Simulation summary

Cl GB diffusion in fcc Cu (along the Σ3(111)[1-10] STGB) was studied in RPBE (remark: the same calculation in r2SCAN missed its lab check), where its migration barrier of the pair of substitutional Cl and a vacancy on Cu sites (along [1-10]) equals 0.97 eV and its migration barrier of the pair of substitutional Cl and a vacancy on Cu sites (along [11-2]) equals 0.97 eV.